crystal & system & theory & remark & out-of-plane IR intensity per cell [km/mol] \\
\hline
amorphous SiO2 with 4.1 OH per nm² & band of the antisymmetric Hf-Cl stretch of Cl bonded to Hf (one mode per cell) at the reacting site after the step O-H* + HfCl4 → O-HfCl3* + HCl, 1.5 nm² cell & rev-vdW-DF2 & not checked against measurements; one small patch, and a learned potential made the glass; the product may have lower forms; less sure, as it couples to atoms that were held & 2.1 \\